Simulation summary

compound  symmetry  functional  result  experiment
CuScTe2  P63mc  DFT (PBE)  m*e along the lightest axis 0.66 m0; m*e along the heaviest axis 1.07 m0; conduction-band density of states effective mass 2.55 m0; energy of the next band above the CBM at the same k-point, relative to the CBM 0.15 eV; minimum CB to CB+1 separation ΔE_min around the CBM 0.03 eV; mh* along the lightest direction 0.21 m0  -
monoclinic CuIn2Ge2P5  C2  DFT (r2SCAN)  m*e along the lightest axis 0.14 m0; m*e along the heaviest axis 0.33 m0; conduction-band density of states effective mass 0.32 m0; energy of the next band above the CBM at the same k-point, relative to the CBM 1.88 eV; minimum CB to CB+1 separation ΔE_min around the CBM 0.97 eV; magnitude of the exchange splitting of the conduction band edge 0.00 eV  -
CaHgO2  R-3m  DFT (r2SCAN)  m*e along the lightest axis 0.40 m0; m*e along the heaviest axis 0.96 m0; conduction-band density of states effective mass 0.88 m0; energy of the next band above the CBM at the same k-point, relative to the CBM 3.84 eV; minimum CB to CB+1 separation ΔE_min around the CBM 2.25 eV; mh* along the lightest direction 0.90 m0  -
orthorhombic CaGeN2  Pna21  DFT (PBEsol)  m*e along the lightest axis 0.29 m0; m*e along the heaviest axis 0.39 m0; conduction-band density of states effective mass 0.32 m0; energy of the next band above the CBM at the same k-point, relative to the CBM 1.11 eV; minimum CB to CB+1 separation ΔE_min around the CBM 0.92 eV; mh* along the lightest direction 1.90 m0  -
tetragonal InSn2I4Cl  I4/mcm  DFT (r2SCAN)  m*e along the lightest axis 0.59 m0; m*e along the heaviest axis 0.69 m0; conduction-band density of states effective mass 0.99 m0; energy of the next band above the CBM at the same k-point, relative to the CBM 0.09 eV; minimum CB to CB+1 separation ΔE_min around the CBM 0.00 eV; mh* along the lightest direction 0.83 m0  -
trigonal LuMgAlC2  P3m1  DFT (r2SCAN)  m*e along the lightest axis 0.25 m0; m*e along the heaviest axis 6.51 m0; conduction-band density of states effective mass 2.33 m0; energy of the next band above the CBM at the same k-point, relative to the CBM 3.74 eV; minimum CB to CB+1 separation ΔE_min around the CBM 2.02 eV; mh* along the lightest direction 0.23 m0  -
rhombohedral Rb3Au3Sb2  R-3m  DFT (r2SCAN)  m*e along the lightest axis 0.29 m0; m*e along the heaviest axis 1.34 m0; conduction-band density of states effective mass 0.516 m0; energy of the next band above the CBM at the same k-point, relative to the CBM 0.66 eV; mh* along the lightest direction 0.355 m0; hole effective mass in the heaviest direction 0.808 m0  -
Li2PbO2  P-3m1  DFT (PBE)  m*e along the lightest axis 0.579 m0; m*e along the heaviest axis 0.753 m0; conduction-band density of states effective mass 1.555 m0; energy of the next band above the CBM at the same k-point, relative to the CBM 4.03 eV; mh* along the lightest direction 0.615 m0; hole effective mass in the heaviest direction 3.833 m0  -
monoclinic CsBiO2  C2/c  DFT (r2SCAN)  m*e along the lightest axis 0.91 m0; m*e along the heaviest axis 1.59 m0; conduction-band density of states effective mass 1.67 m0; energy of the next band above the CBM at the same k-point, relative to the CBM 0.81 eV; minimum CB to CB+1 separation ΔE_min around the CBM 0.69 eV; mh* along the lightest direction 1.31 m0  -
tetragonal KHf2N3  I4/mmm  DFT (PBE)  m*e along the lightest axis 0.214 m0; m*e along the heaviest axis 10.642 m0; conduction-band density of states effective mass 0.693 m0; energy of the next band above the CBM at the same k-point, relative to the CBM 1.55 eV; mh* along the lightest direction 0.46 m0; hole effective mass in the heaviest direction 1.394 m0  -
rhombohedral AgNbO3 (silver niobate)  R-3  a calculation of effective masses (r²SCAN on PBE0's structure, without spin-orbit coupling)  m*e along the lightest axis 0.69 m0; m*e along the heaviest axis 5.39 m0; conduction-band density of states effective mass 3.63 m0; energy of the next band above the CBM at the same k-point, relative to the CBM 0.99 eV; minimum CB to CB+1 separation ΔE_min around the CBM 0.81 eV; avg. mh* 2.96 m0  -
rhombohedral MgZrN2  R-3m  DFT (r2SCAN)  m*e along the lightest axis 0.38 m0; m*e along the heaviest axis 0.41 m0; conduction-band density of states effective mass 1.01 m0; energy of the next band above the CBM at the same k-point, relative to the CBM 4.50 eV; minimum CB to CB+1 separation ΔE_min around the CBM 4.20 eV; mh* along the lightest direction 0.75 m0  -
chalcopyrite silver aluminum selenide  -  DFT (r2SCAN)  m*e along the lightest axis 0.17 m0; m*e along the heaviest axis 0.18 m0; conduction-band density of states effective mass 0.17 m0; energy of the next band above the CBM at the same k-point, relative to the CBM 1.11 eV; minimum CB to CB+1 separation ΔE_min around the CBM 1.04 eV; mh* along the lightest direction 0.99 m0  -
3R-zirconium dichloride  -  r²SCAN+rVV10  m*e along the lightest axis 0.827 m0; m*e along the heaviest axis 0.93 m0; conduction-band density of states effective mass 2.743 m0; energy of the next band above the CBM at the same k-point, relative to the CBM 1.05 eV; mh* along the lightest direction 0.468 m0; hole DOS mass 3.316 m0  -
tetragonal K2ZrMoN4  I-4  DFT (r2SCAN)  m*e along the lightest axis 0.77 m0; m*e along the heaviest axis 1.38 m0; conduction-band density of states effective mass 1.39 m0; energy of the next band above the CBM at the same k-point, relative to the CBM 0.84 eV; minimum CB to CB+1 separation ΔE_min around the CBM 0.65 eV; magnitude of the exchange splitting of the conduction band edge 0.00 eV  -
tetragonal TlGe2IBr4  I4/mcm  DFT (r2SCAN)  m*e along the lightest axis 0.18 m0; m*e along the heaviest axis 29.53 m0; conduction-band density of states effective mass 0.72 m0; energy of the next band above the CBM at the same k-point, relative to the CBM 0.85 eV; minimum CB to CB+1 separation ΔE_min around the CBM 0.81 eV; mh* along the lightest direction 1.98 m0  -
cubic In5Cr3O12  I213  a calculation of effective masses (r²SCAN on HSE06's structure, without spin-orbit coupling)  m*e along the lightest axis 0.34 m0; m*e along the heaviest axis 0.34 m0; conduction-band density of states effective mass 0.21 m0; energy of the next band above the CBM at the same k-point, relative to the CBM 1.24 eV; minimum CB to CB+1 separation ΔE_min around the CBM 1.13 eV; magnitude of the exchange splitting of the conduction band edge 0.11 eV  -
triclinic Mg2ZnTeO6  P1  a calculation of effective masses (r²SCAN on PBE0's structure, without spin-orbit coupling)  m*e along the lightest axis 0.37 m0; m*e along the heaviest axis 0.39 m0; conduction-band density of states effective mass 0.37 m0; energy of the next band above the CBM at the same k-point, relative to the CBM 2.11 eV; minimum CB to CB+1 separation ΔE_min around the CBM 2.00 eV; magnitude of the exchange splitting of the conduction band edge 0.00 eV  -
Li2CdGeO4  Pmn21  DFT (PBE)  m*e along the lightest axis 0.32 m0; m*e along the heaviest axis 0.40 m0; conduction-band density of states effective mass 0.36 m0; energy of the next band above the CBM at the same k-point, relative to the CBM 2.66 eV; minimum CB to CB+1 separation ΔE_min around the CBM 2.55 eV; mh* along the lightest direction 1.38 m0  -
cubic K2PtH6 (potassium hexahydridoplatinate)  Fm-3m  DFT (r2SCAN)  m*e along the lightest axis 0.58 m0; m*e along the heaviest axis 0.58 m0; conduction-band density of states effective mass 1.18 m0; energy of the next band above the CBM at the same k-point, relative to the CBM 3.09 eV; minimum CB to CB+1 separation ΔE_min around the CBM 2.84 eV; mh* along the lightest direction 4.23 m0  -
rhombohedral ordered SbBr1.5Cl1.5  R3  PBE+D3  m*e along the lightest axis 0.75 m0; m*e along the heaviest axis 0.87 m0; conduction-band density of states effective mass 3.27 m0; energy of the next band above the CBM at the same k-point, relative to the CBM 0.59 eV; minimum CB to CB+1 separation ΔE_min around the CBM 0.00 eV; mh* along the lightest direction 0.61 m0  -
rhombohedral YBiTe3  R3m  r²SCAN+rVV10  m*e along the lightest axis 0.77 m0; m*e along the heaviest axis 0.96 m0; conduction-band density of states effective mass 1.64 m0; energy of the next band above the CBM at the same k-point, relative to the CBM 0.25 eV; minimum CB to CB+1 separation ΔE_min around the CBM 0.18 eV; mh* along the lightest direction 0.55 m0  -
trigonal TlCrSn2Se6  P-31m  r²SCAN+rVV10  m*e along the lightest axis 0.54 m0; m*e along the heaviest axis 1.74 m0; conduction-band density of states effective mass 1.30 m0; energy of the next band above the CBM at the same k-point, relative to the CBM 0.33 eV; minimum CB to CB+1 separation ΔE_min around the CBM 0.24 eV; mh* along the lightest direction 0.35 m0  -
tetragonal NaBa2AgH6  P4/mmm  DFT (r2SCAN)  m*e along the lightest axis 0.40 m0; m*e along the heaviest axis 0.63 m0; conduction-band density of states effective mass 0.55 m0; energy of the next band above the CBM at the same k-point, relative to the CBM 0.52 eV; minimum CB to CB+1 separation ΔE_min around the CBM 0.05 eV; mh* along the lightest direction 0.23 m0  -
tetragonal AlAsO4 (aluminum arsenate)  I41md  DFT (PBE)  m*e along the lightest axis 0.29 m0; m*e along the heaviest axis 0.31 m0; conduction-band density of states effective mass 0.29 m0; energy of the next band above the CBM at the same k-point, relative to the CBM 2.74 eV; minimum CB to CB+1 separation ΔE_min around the CBM 2.66 eV; mh* along the lightest direction 1.27 m0  -
orthorhombic RbAuS  Cmcm  a calculation of effective masses (r²SCAN on HSE06's structure, without spin-orbit coupling)  m*e along the lightest axis 0.38 m0; m*e along the heaviest axis 1.95 m0; conduction-band density of states effective mass 1.06 m0; energy of the next band above the CBM at the same k-point, relative to the CBM 0.54 eV; minimum CB to CB+1 separation ΔE_min around the CBM 0.08 eV; avg. mh* 1.12 m0  -
trigonal MgAl2Te2S2  P-3m1  DFT (r2SCAN)  m*e along the lightest axis 0.26 m0; m*e along the heaviest axis 1.31 m0; conduction-band density of states effective mass 1.68 m0; energy of the next band above the CBM at the same k-point, relative to the CBM 0.32 eV; minimum CB to CB+1 separation ΔE_min around the CBM 0.07 eV; mh* along the lightest direction 0.97 m0  -
hexagonal LiBaSb  P63/mmc  r²SCAN+rVV10  m*e along the lightest axis 0.315 m0; m*e along the heaviest axis 0.841 m0; conduction-band density of states effective mass 1.117 m0; energy of the next band above the CBM at the same k-point, relative to the CBM 0.48 eV; mh* along the lightest direction 0.337 m0; hole effective mass in the heaviest direction 0.495 m0  -
I-gold(I) bromide  -  r²SCAN+D4  m*e along the lightest axis 0.21 m0; m*e along the heaviest axis 0.28 m0; conduction-band density of states effective mass 0.24 m0; energy of the next band above the CBM at the same k-point, relative to the CBM 0.12 eV; minimum CB to CB+1 separation ΔE_min around the CBM 0.03 eV; mh* along the lightest direction 0.30 m0  -
monoclinic NbSe2Br2  C2/m  DFT (r2SCAN)  m*e along the lightest axis 0.27 m0; m*e along the heaviest axis 7.72 m0; conduction-band density of states effective mass 4.86 m0; energy of the next band above the CBM at the same k-point, relative to the CBM 1.00 eV; minimum CB to CB+1 separation ΔE_min around the CBM 0.77 eV; mh* along the lightest direction 0.91 m0  -
rhombohedral In2Se2S  R3m  DFT (r2SCAN)  m*e along the lightest axis 0.13 m0; m*e along the heaviest axis 0.14 m0; conduction-band density of states effective mass 0.13 m0; energy of the next band above the CBM at the same k-point, relative to the CBM 2.29 eV; minimum CB to CB+1 separation ΔE_min around the CBM 2.19 eV; mh* along the lightest direction 0.64 m0  -
TlS  I4/mcm  DFT (PBE)  m*e along the lightest axis 0.27 m0; m*e along the heaviest axis 0.40 m0; conduction-band density of states effective mass 0.86 m0; energy of the next band above the CBM at the same k-point, relative to the CBM 1.31 eV; minimum CB to CB+1 separation ΔE_min around the CBM 1.06 eV; mh* along the lightest direction 0.55 m0  electron mass 0.07 m_e (tetragonal), hole mass 0.11 m_e (tetragonal, density-of-states)